First-principles data

Cd3SnTe5 (P1), (010) surface; r2SCAN+rVV10; surface energy: 0.42 J/m2
PdSeO3 (palladium selenite) (P21/m); HSE06+D3; E_form: -0.61 eV atom⁻¹
BaSi(BO3)2 (R-3c); DD-r2SCANH with spin-orbit coupling; DD-r²SCANH E_g(min. direct) − E_g(fundamental): 0.05 eV
GaIr3 (P63/mmc), (10-10) surface plane; r²SCAN; surface energy: 1.78 J/m2